First-principles data

WN [Pm-3m], +1% biaxial strain in the (001) plane
functional: OFR2
average DOS within approximately ±0.2 eV of the Fermi level: 0.288 states/eV per atom
energy difference ΔE with respect to the unstrained lattice: 6.069 meV atom⁻¹
mean in-plane stress σ∥ (positive = tensile): 8.673 GPa

ordered Cd0.25Hg0.25Zn0.5S [P-42m]
functional: GLLB-SC
CBM effective mass: 0.15 m_0

VF5 [Cc], at 0.5 GPa
functional: r²SCAN+D3(BJ)
theoretical Eg (direct): 3.761 eV

Rb2LiScF6 [Fm-3m]
functional: TASK
theoretical bandgap energy: 8.42 eV